Computed values

rhombohedral hafnium titanium nitride Hf3Ti3N4 (R32), P = 8 GPa | r²SCAN | unit-cell parameter a 5.329 Å | cell parameter along the c axis 14.77 Å | D_calc 10.09 g/cm^3 | mean nearest-neighbour (NN) spacing 2.126 Å | minimum first-shell coordination distance d_min of Hf 2.162 Å | distance from hafnium to the furthest atom in its first coordination sphere 2.223 Å
tetragonal hafnium zirconium titanium oxide Hf2ZrTiO8 (I-42m), +2% uniaxial deformation along [110] | r²SCAN | average transverse strain -1.001 %